Calculated properties

HSE06 + transition-state theory with r2SCAN prefactors gives oxygen vacancy in amorphous InGaZnO4 (cooling rate 3 K/ps) (independent structural model 4 with 168 atoms) (remark: a learned potential made the glass; not checked against measurements) a common logarithm of the defect's effective diffusion coefficient in cm² s⁻¹, 300 °C, EF = EC, trapping at charge 0 included of -19.0.